First-principles data

formula	system	method	remark	log10 of the net rate per site in s⁻¹, ignoring competing reactions (150 °C)	log10 of the net rate per site in s⁻¹, ignoring competing reactions (250 °C)	log10 of the net rate per site in s⁻¹, ignoring competing reactions (350 °C)
model SiOCH: methylated a-SiO$_{2}$, 2.8 Si-CH$_{3}$ nm⁻², 1.4 OH nm⁻²	reaction Ru(tmm)(CO)3 → Ru(tmm)(CO)2* + CO (Ru(tmm)(CO)3 = tricarbonyl(trimethylenemethane)ruthenium) at a full inhibitor layer of butyltrihydroxysilane (bound by Si(nBu)(OH)3 → SiC4H11O3* + H*; 2.8 per nm²), 1.45 nm² cell, gas at 10 Pa	transition-state theory on rev-vdW-DF2//r2SCAN+rVV10	not checked against measurements; a surface atom is drawn up, over an unknown barrier; an unconfirmed saddle; one patch of a glass that a learned potential made; the slab may have a lower form; with estimated vibrations	-21.2	-17.3	-14.6